DFT results

- elementary step NH3* → NH2* + H* on EtCp-covered Ru(10-15) (1.8 EtCp nm⁻²), 1.69 nm² cell: r2SCAN+rVV10//rev-vdW-DF2 (remark: the same calculation in rev-vdW-DF2 missed its lab check on clean surfaces' barriers) activation energy from the adsorbed reactant 0.85 eV, reverse activation energy relative to the separately adsorbed products 1.81 eV
- surface reaction (CH3)2NNH2_ads → CH3N(CH2)NH2_ads + H_ads on Ir(111) with 7.8 × 10¹⁴ cm⁻² of preadsorbed NH, 1.03 nm² cell: RPBE//rev-vdW-DF2 (remark: the layer has a lower arrangement that the search missed) activation energy from the adsorbed reactant 1.91 eV, E_TS − E(gas-phase reactant) 1.83 eV